Crystal; Case; Functional; Remark; out-of-plane polar cation–anion displacement in cation layer 1 [angstrom]; out-of-plane polar cation–anion displacement in cation layer 2 [angstrom]; out-of-plane polar cation–anion displacement in cation layer 3 [angstrom]; out-of-plane polar cation–anion displacement in cation layer 4 [angstrom]; out-of-plane polar cation–anion displacement in cation layer 5 [angstrom]; out-of-plane polar cation–anion displacement in cation layer 6 [angstrom]
a shorted capacitor of wurtzite Ga0.67Sc0.33N (0001) between Zr-ended ZrB2(0001) electrodes; 8 cation planes thick, ordered alloy with zigzag chains of the rarer cation, AlB2-type ZrB2 strained to fit the film, single domain, planes counted from the interface that the polarization points away from; r2SCAN+rVV10; "not checked against measurements; an interface reacted"; 0.75; 0.63; 0.62; 0.62; 0.63; 0.63